DFT results

compound; symmetry; theory; states at the Fermi level [per eV per atom]
SrAl₃Si; I4mm; DFT-r2SCAN; 0.33
Ba₂Mg₆ZnAl; R3̄m; DFT-r2SCAN; 0.42
BaSr4Fe5O15; Cmmm; r2SCAN+U; 0.12
RhPd₃Pt₈; P1; DFT-r2SCAN; 1.34
Y₂Co₅Ni₁₂; R3̄m; DFT-r2SCAN; 0.85
Mg3MoPd12; P4/mmm; DFT-r2SCAN; 0.74
SrIrIn₅; P4/mmm; DFT-r2SCAN; 0.30
Ca₂ZnSi₃; Fmmm; DFT-r2SCAN; 0.34
MoNi12Sn3; P4/mmm; DFT-r2SCAN; 0.58
Ca3Pd2Zn9; Immm; DFT-r2SCAN; 0.40
ZrTi₃Nb; C2/m; DFT-r2SCAN; 1.34
SrLaPd₄In₂; P6̄m2; DFT-r2SCAN; 0.46
LaAuAs₂; Pnma; DFT-r2SCAN; 0.13
Ba₂CoIr; R3m; r2SCAN+rVV10; 0.48
V7Ga; I4/mmm; DFT-r2SCAN; 0.78
Ba₂RhAu; Amm2; DFT-r2SCAN; 0.22
SrCu2Al5; Immm; DFT-r2SCAN; 0.25
KCo₂As₂; I4/mmm; DFT-r2SCAN; 0.36
AgBi₂SnS₅; Cmc2₁; r2SCAN+rVV10; 0.27
Sc₃RuPd₂Ga₃; P6̄2m; DFT-r2SCAN; 0.61
Sc₂ZrAs₂; P4/mbm; DFT-r2SCAN; 0.50
NiPt₁₂Zn₃; P4/mmm; DFT-r2SCAN; 0.86
Ca₂AgGa₆Sn; P4̄m2; DFT-r2SCAN; 0.21
VNiB; Cmcm; DFT-r2SCAN; 0.61
Mg₂PtGa₂; C2/m; DFT-r2SCAN; 0.32
Ni₁₅SnSb₄; P4/mmm; DFT-r2SCAN; 0.82
Sr2Cu6As3; P-62m; DFT-r2SCAN; 0.24
Y4CuIn; P21/m; DFT-r2SCAN; 0.66
Zr2Zn2In; P4/mbm; DFT-r2SCAN; 0.42
LaPd₉In₂; P4/mmm; DFT-r2SCAN; 0.54
La₆GaTe₅; C2/m; r2SCAN+rVV10; 0.50
FeRuIr; Imm2; DFT-r2SCAN; 0.97